DFT results

We ran RPBE//rev-vdW-DF2 on the reaction MoO(OH)I2* → MoOI2* + OH* on Mo(321) (remark: a bond is so stretched that an adsorbate may be little more than its pieces; the barrier may be far too high, as the path may not begin at the reactant's lowest pose) and found that its activation barrier from the adsorbed reactant is 0.28 eV.
When Al(CH3O)Cl2(ads) → Al(CH3O)Cl(ads) + Cl(ads) on Al-terminated Al3Ta(110) is calculated with optB88-vdW//rev-vdW-DF2 (remark: the same calculation in rev-vdW-DF2 missed its lab check; the top lies below the separated reactants or products), the activation barrier from the adsorbed reactant is 0.56 eV and the energy of the transition state relative to the gas-phase reactant is -2.28 eV.
We ran rev-vdW-DF2 on the decomposition of chemisorbed or physisorbed SiFI3 to surface-bound SiFI2 and I on Co/Si-terminated CoSi(100) (remark: this method missed its lab check; the barrier may be too low, as DFT didn't follow the whole path) and found that its activation barrier from the adsorbed reactant is 0.13 eV and its energy of the transition state relative to the gas-phase reactant is -2.71 eV.
We ran rev-vdW-DF2 on the reaction CH3C* → CH2C* + H* on Al/Sc-terminated Al3Sc(111) (remark: this method missed its lab check) and found that its activation barrier from the adsorbed reactant is 0.63 eV.
When O2* dissociation to 2 O* on Cp/Ru(0001) at 1.9 Cp/nm² (1.59 nm² cell) is calculated with rev-vdW-DF2 (remark: this method missed its lab check on clean surfaces' barriers; an adsorbed state may be short-lived; the saddle is mainly another motion than the bond's breaking), the activation barrier from the adsorbed reactant is 0.19 eV.
We ran optB88-vdW//rev-vdW-DF2 on the reaction chain-C6* → CCCCC* + C* on Si-terminated tetragonal WSi2(112) (chain-C6: a chain of bare carbon atoms) (remark: the same calculation in rev-vdW-DF2 missed its lab check; the surface itself rearranges; only an estimate, as no saddle converged) and found that its activation barrier from the adsorbed reactant is 1.76 eV.
We ran rev-vdW-DF2 on the reaction WH(Cp)* → W(Cp)* + H* on W(110) (remark: this method missed its lab check) and found that its activation barrier from the adsorbed reactant is 0.52 eV.
We ran r2SCAN+rVV10//rev-vdW-DF2 on the reaction ZnCl2* → ZnCl* + Cl* on Cu(111) (remark: the same calculation in rev-vdW-DF2 missed its lab check; the saddle is mainly another motion than the bond's breaking) and found that its activation barrier from the adsorbed reactant is 0.06 eV and its energy of the transition state relative to the gas-phase reactant is -1.62 eV.
We ran RPBE//rev-vdW-DF2 on the reaction BC* → B* + C* on Si-terminated tetragonal MoSi2(112) (remark: the saddle has no imaginary mode on a rigid slab; the surface itself rearranges) and found that its activation barrier from the adsorbed reactant is 1.92 eV.
We ran r2SCAN+rVV10//rev-vdW-DF2 on *SiCl3N(CH3)2 → *N(CH3)2 + *SiCl3 on the Si-terminated (111) facet of NiSi2 (remark: the same calculation in rev-vdW-DF2 missed its lab check; only an estimate, as no saddle converged; further bonds break past the saddle) and found that its activation barrier from the adsorbed reactant is 0.73 eV and its energy of the transition state relative to the gas-phase reactant is 0.09 eV.
When CH3N(C)CH2CNCH* → CH3N(C)CH2CNC* + H* on Ni(111) is calculated with rev-vdW-DF2 (remark: this method missed its lab check), the activation barrier from the adsorbed reactant is 0.49 eV.
We ran RPBE//rev-vdW-DF2 on the reaction SiCl2N(CH3)2* → N(CH3)2* + SiCl2* on Si/Ti-terminated C54-TiSi2(131) (axes a < b < c) and found that its activation barrier from the adsorbed reactant is 0.98 eV.
When the reaction SiH2N(CH3)2* → SiHN(CH3)2* + H* on Ni/Si-terminated NiSi(010) (axes b < a < c) is calculated with rev-vdW-DF2 (remark: this method missed its lab check), the activation barrier from the adsorbed reactant is 0.18 eV.
We ran rev-vdW-DF2 on cyclo[CH2CH2CH2CH2CH2]* + * → cyclo[CH2CH2CH2CH2CH]* + H* over Rh(211) (remark: this method missed its lab check) and found that its activation barrier from the adsorbed reactant is 0.33 eV and its energy of the transition state relative to the gas-phase reactant is -0.37 eV.
When the surface reaction CNH2_ads → CNH_ads + H_ads on HfN(100), Hf/N termination is calculated with rev-vdW-DF2 (remark: this method missed its lab check; the program warned about an electronic state), the activation barrier from the adsorbed reactant is 0.76 eV.
When the dissociation step *CHCCHC → *CCHC + *CH on the (111) facet of Ir is calculated with RPBE//rev-vdW-DF2 (remark: a much lower path may exist), the activation barrier from the adsorbed reactant is 1.27 eV.